Simulation summary

compound  space group  case  functional  a_iso(¹⁴N) [MHz]  axial part b of the ¹⁴N hyperfine interaction (A∥ = a_iso + 2b) [MHz]  Voronoi spin population of the atom [electrons]  local s-channel spin population (PAW-sphere projection) [electrons]  l = 1 component of the spin population in the atom's PAW sphere [electrons]
wurtzite aluminium nitride  P63mc, hexagonal  Ni at the Al position, charge -2, spin 1/2, about Cs symmetry, nucleus: N with 3 Al at 1.81 to 1.83 Å and 1 Ni at 2.07 Å, 2.07 Å from the atom with the most spin, mean of 2 alike  HSE06  2.31  1.02  0.011  0.001  0.007